First-principles data

* Bi2 Ge2 Te5 in R3m, at 300 K: r2SCAN+rVV10 lattice thermal conductivity along the a axis 1.9 W/m·K, LTC along the b-axis 1.9 W/m·K, c-axis phonon thermal conductivity k_ph 0.37 W/m·K
* Ba1 O6 Te1 Ti1 in P312, at 600 K: r2SCAN phononic part of the thermal conductivity 2.6 W/m·K, lattice thermal conductivity κ_l in the absence of isotopic disorder 2.6 W/m·K, lattice thermal conductivity at a grain size of 100 nm 2.2 W/m·K, thermal diffusivity of the lattice 1.0 mm²/s, volumetric specific heat at constant volume 2.51 MJ/(m³ K), anharmonic phonon linewidth as a percentage of phonon frequency (weighted by heat capacity) 3.8